Simulation summary

According to r2SCAN+rVV10, a 5-atom Pd cluster on bare wurtzite ZnO(10-10) (lowest form found, unreacted with the surface) (remark: this method missed its lab check; this method wrongly makes the bulk metal magnetic) has an E/atom above the bulk metal of 1.32 eV.
According to LC-ωPBE-D3(BJ)/SMD//B3LYP-D4, the reaction SiH₂F-SiH₃ + NH₂O⁻ (Si-Si cleavage, aqueous, Si cluster model) (extra explicit waters: 3, etchant: 1 M, mechanism: associative) (remark: this method missed its lab check) has a relative Gibbs energy of TS4 (hydrogen transfer, 25 °C, separated reactants taken as zero) of 0.9 kJ/mol and a G(product complex) − G(separated reactants) at 25 °C of -134.5 kJ/mol.
According to PBEsol (partly with r2SCAN force constants) + T-matrix and Boltzmann transport, Ti on C's site in 4H-SiC (P63mc) (4H polytype, hexagonal (h) C site, charge +1, 1 unpaired electron, Ti relaxed off the site, like an interstitial beside a vacancy, no free-carrier scattering, 1e20 defects/cm³) (remark: the same calculation in r2SCAN missed its lab check on dopants that give free carriers; the defect's scattering is probably a little low; leaves out scattering by the defect's spin or reorientation; from a small supercell, whose images affect the defect strongly) has a lattice thermal conductivity perpendicular to the c axis at 300 K of 151 W/m-K and a lattice thermal conductivity along the c axis at 300 K of 139 W/m-K.
According to rev-vdW-DF2, an ordered monolayer of the amine C6H7N (R-NH2 → RNH2*, R = phenyl) on bare (111)-oriented platinum surface (packing density 3.75 molecules/nm², 1 per supercell) (remark: this kind of calculation missed its lab check) has a SAM thickness (uncoated surface's top atom to molecules' top atom, H atoms excluded) of 5.1 Å.
According to HISS, interstitial O near the interface of amorphous HfO2 on amorphous In3GaZn2O8 (1.4 Å into the amorphous HfO2 from interface 2, bonded to 2 Hf + 1 O at charge 0, bonded to 2 Hf + 1 Zn at charge -2, Fermi level at the VBM of amorphous In3GaZn2O8, against O2 molecules) (remark: one site in one model; the defect moves or rebonds away from this site; not converged with the cell's size; not checked against measurements) has a formation energy (q = -1) of 4.13 eV and a formation energy (q = -2) of 5.57 eV.
According to optB88-vdW//rev-vdW-DF2, SiI₂ adsorbed on the Si-terminated TaSi₂(101̄2) surface precovered with 15.7 Si atoms/nm² (simulation cell of 1.53 nm² in the surface plane) (remark: the same calculation in rev-vdW-DF2 missed its lab check on clean surfaces; the surface itself rearranges; the layer rearranges into a lower form than its reference; the layer is metastable) has an energy of adsorption (negative = exothermic) of -2.41 eV.
At the r2SCAN+rVV10 level, the reaction Sn-O-H* + ZrCl4 → Sn-O-ZrCl3* + HCl (next cycle's ligand exchange; following O-H* + SnCl4 → O-SnCl3* + HCl and then O-SnCl3* + H2O → O-SnCl2(OH)* + HCl and then O-SnCl2(OH)* + H2O → O-SnCl(OH)2* + HCl and then O-SnCl(OH)2* + H2O → O-Sn(OH)3* + HCl; the grafted Sn is bonded to one O and one OH of the surface) on hydroxylated α-cristobalite SiO₂(101) (single silanols, 4.9 OH/nm²) (periodic cell with a 1.63 nm² cross section) (remark: the starting surface has a lower form; so low a frequency is only rough) shows a transition-state ν_imag (lower bound) of 38 cm⁻¹.
According to harmonic transition-state theory on RPBE//rev-vdW-DF2, the reaction Ru(C6H6)(tmm)* → Ru(C6H6)* + tmm* on Ru(0001) precovered with 7.5 NH per nm² (1.59 nm² cell, tmm: trimethylenemethane) (remark: the layer has a lower arrangement that the search missed; the barrier may be too high, as the path starts above the reactants' lowest state; may be too fast, as any rise to the separated fragments isn't counted; the reactant is unbound in this method, so this means little) has a log10 of the forward rate constant in s⁻¹ at 200 °C of -11.2, a log10 of the forward rate constant in s⁻¹ at 300 °C of -7.1 and a log10 of the forward rate constant in s⁻¹ at 400 °C of -4.3.